| Formula | Symmetry | Functional | Width of hyperbolic range [eV] | Mean interband ε2 from 800 to 2500 nm |
|---|---|---|---|---|
| PdAlTe4 | C2/m, No. 12 | r2SCAN+rVV10 | 0.00 | 41 |
| Sr2IrGe | Amm2 | r2SCAN meta-GGA | 0.43 | 16 |